formula; space group; system; functional; remark; result
Se5TaV; I4mm; at 2 GPa; revPBE; doubtful; largest single-site spin moment (m_max) 0.180 Bohr magnetons
Ag2CaNi9; P6_3/mmc; -; PBE; -; "unit-cell parameter a 4.857 Å; cell parameter along the c axis 15.63 Å"